DFT results

Crystal  Symmetry  Functional  Electronic heat capacity coefficient γel [mJ/(mol K²)]
SrPdGe3  I4mm  PBEsol with the coupling to phonons  5.52
Rh2Pd2Be3Al  P4/mmm  PBEsol with the coupling to phonons  3.31
La6YTh  P4/mmm  PBEsol with the coupling to phonons  81.35
SrZn2  P6/mmm  PBEsol with the coupling to phonons  7.97
CaHgIn2  Cmcm  PBEsol with the coupling to phonons  6.91
CaPd3  Pm-3m  PBEsol with the coupling to phonons  9.81
SrPdP  P63/mmc  PBEsol with the coupling to phonons  5.75
YRhSn2  Cmcm  PBEsol with the coupling to phonons  5.70
Ti6PdSb  Pm-3  PBEsol with the coupling to phonons  27.07
Sr2GaSn  Amm2  PBEsol with the coupling to phonons  4.12
ZrTa2NbB4  Pmm2  PBEsol with the coupling to phonons  5.76
SrLa5Cd2  P4/mmm  PBEsol with the coupling to phonons  53.41